Computed values

When Rh(CH3C(O)CHC(CH2)O)(CO)2 adsorbed on Si-terminated MnP-type RhSi(011) (axes b < a < c) is calculated with rev-vdW-DF2, the net charge of the adsorbed species by Bader analysis is -1.65 e, the Δφ on adsorption at 1.58 nm² per adsorbate is -0.09 eV and the highest adsorbate normal-mode frequency (harmonic approximation) is 3091 1/cm.
We ran r²SCAN-D4/SMD//B3LYP-D4 on the Si(SiH₃)(OH)₂-H + HO₂⁻ reaction (aqueous Si-H oxidation, cluster model of Si) (reactants plus 3 explicit H2O, etchant conc. 1 M, multistep oxidative route) (remark: this method missed its lab check) and found that its activation free energy at 25 °C (largest rise from the reactants or any earlier minimum) is 32.7 kJ mol⁻¹ and its log10 of the per-bond transition state theory rate in s⁻¹ at 25 °C in 1 M etchant is 7.1.
We ran RPBE//rev-vdW-DF2 on the reaction HCOOH* + F* → HCOO* + HF* on Mo(110) precovered with 7.1 F per nm² (1.12 nm² cell) (remark: the layer rearranges into a higher form than its reference, and a lower one may exist; an adsorbed state may be short-lived) and found that its activation energy of the reverse reaction from the separately adsorbed products is 0.24 eV.
We ran harmonic transition-state theory on RPBE//rev-vdW-DF2 on the dissociation of adsorbed AlHCl₂ into adsorbed AlCl₂ and H on Ru(0001) and found that its log10 of the forward rate constant in s⁻¹ at 200 °C is 12.9, its log10 of the forward rate constant in s⁻¹ at 300 °C is 13.0, its log10 of the forward rate constant in s⁻¹ at 400 °C is 13.1, its log10 k_b (s⁻¹ per site, unit coverages) at 300 °C is 13.1 and its log10 of the reactive uptake coefficient per gas-surface collision at T = 300 °C is 0.0.
We ran CCSD(T)//ωB97X-D3(BJ) on non-resonant production of the fragment ion pair Pt⁺ + PF₃⁻ by electron impact on gaseous Pt(PF₃) (remark: not checked against measurements; includes a large, rough spin-orbit shift) and found that its 0 K thermochemical threshold energy is 12.32 eV.
When Ga in place of one Mo atom 1.1 Å below the Si-terminated tetragonal MoSi2(112) surface (Ga relaxes off the site) is calculated with rev-vdW-DF2, the height of Ga relative to the top atomic plane of the clean surface is 1.18 Å, the distance of Ga from the ideal lattice position is 2.35 Å, the distance from the gallium atom to its nearest silicon neighbor is 2.57 Å, the Ga Bader charge is 0.22 e and the largest host-lattice atomic displacement u_max is 0.46 Å.
We ran r²SCAN on HSE06 geometries on a Ga monovacancy (V(Ga)) in beta-Ga₂O₃ (charge +1, spin 1, on the Ga site with 4 O at a mean 1.84 Å, about C1 symmetry, nucleus: O with 2 Ga at 1.97 to 1.99 Å, with the most spin) (remark: a lower, rearranged state exists; the state is in doubt; in a test radical the isotropic part was over 25% off the all-electron value) and found that its isotropic hyperfine parameter a for ¹⁷O is -51.3 MHz and its ¹⁷O dipolar hyperfine coupling T (A∥ = a_iso + 2T) is -66.0 MHz.
When the gas-phase dissociative electron attachment e⁻ + SnF(OH) → SnF + OH⁻ is calculated with B2GP-PLYP-D3(BJ)//ωB97X-D3(BJ) (remark: not checked against measurements), the 0 K thermochemical threshold energy is 2.39 eV.
When the etch step (*Si)SiCl3 → *SiCl + SiCl2(g) (SiCl2 leaving; once the site has reacted with 2 HCl) on Si₀.₅Ge₀.₅(100)-(2×1) slab with every dimer atom bonded to a single Cl (1.22 nm² slab cell) is calculated with rev-vdW-DF2//r²SCAN+rVV10 (remark: not checked against measurements; includes the strain of a crowded layer; one random arrangement of the alloy), the ΔE_rxn (to adsorbed products) is 0.81 eV.
When the reaction Hf(MeCp)2Me(OMe) → Hf(MeCp)2(OMe)* + Me* (Hf(MeCp)2Me(OMe) = methoxo(methyl)bis(methylcyclopentadienyl)hafnium) on bare (111) face of copper (in-plane cell area 1.48 nm²) is calculated with RPBE//r²SCAN+rVV10 (remark: r2SCAN+rVV10 missed its lab check on barriers; from a constrained structure, not a true saddle), the surface reaction barrier starting from the adsorbed state is 0.65 eV and the ΔE_TS (vs. separated reactants) is 1.24 eV.
We ran rev-vdW-DF2//r²SCAN+rVV10 on the reaction Mo(MeCp)(CO)2(NO) → Mo(MeCp)(CO)(NO)* + CO (Mo(MeCp)(CO)2(NO) = dicarbonyl(methylcyclopentadienyl)(nitrosyl)molybdenum) on Cu2O(100) with 5.6 bridging OH per nm² (a model of copper's native oxide) (1.43 nm² cell) (remark: not checked against measurements) and found that its energy change of reaction from isolated reactants to adsorbed products is 0.29 eV, its overall energy change of reaction from isolated reactants to isolated products is 0.48 eV and its gaseous product desorption energy is 0.19 eV.
When the reaction C8H11O3Si* + H* → C8H12O3Si at a full inhibitor layer of trimethoxy(phenyl)silane (bound by SiPh(OMe)3 + H* → SiC8H11O2* + CH4O; 2.1 per nm²) on amorphous SiO2 with 4.1 OH per nm² (1.45 nm² cell) is calculated with ωB97M-V//r²SCAN+rVV10 (remark: r2SCAN+rVV10 missed its lab check on layers' densities and losses; one patch of a glass that a learned potential made; the reference surface relaxed to a lower form; the slab has a lower form), the kinetic barrier is 1.80 eV, the reaction energy excluding product desorption is 1.72 eV, the reaction energy with products at infinite separation is 3.01 eV and the gaseous product desorption energy is 1.29 eV.
When a C atom (bonded to 3 H and Si; one of 4 alike) of intact adsorbed SiMe4 on RuAl(110) (clean surface) (surface coverage 1.00 nm⁻²) is calculated with r²SCAN on r²SCAN+rVV10 geometries, the net Bader charge of the carbon atom in the ground state is -0.77 e and the initial-state C 1s CLS range over like atoms (max − min) is 0.44 eV.
When adsorbed SiF₄ on clean TiN(100) (not dissociated, surface concentration 0.86E14 cm-2) is calculated with vdW-DF2 (remark: the same calculation in r2SCAN+rVV10 missed its lab check), the adsorption energy (negative if bound) is -1.17 eV.
When the negative Frank partial dislocation in BP in #216 (b = 1/3⟨111⟩, ξ = ⟨110⟩, SF plane (111), best core geometry from the search, dipole configuration under periodic boundary conditions, core spacing 13 Å) is calculated with DFT (r2SCAN) (remark: not checked against measurements), the prelogarithmic energy factor is 0.687 eV/Å and the volume change per unit dislocation length, B/P core average is 3.1 Å³/Å.
We ran r²SCAN+rVV10 on the reaction Al(py)2* + 3 F* → Al vacancy + AlF3(py)2(g) (py = pyridine) at a top Al atom (originally bonded to 4 F and 2 O) on amorphous AlOF (in a rebuilt form of the surface, 1.39 nm² cell) (remark: not checked against measurements; a state may be metastable; crowded by its periodic images; one site of one small amorphous model) and found that its energy required for desorption of the etch product is 3.41 eV.